{"compound": "Au3Ag2Cu2Al2", "space_group": "P3m1", "method": "EAM (force field)", "volume [Å3/atom]": 16.1}
{"compound": "Ge3Si", "space_group": "P-4m2", "method": "LDA", "volume [Å3/atom]": 21.2}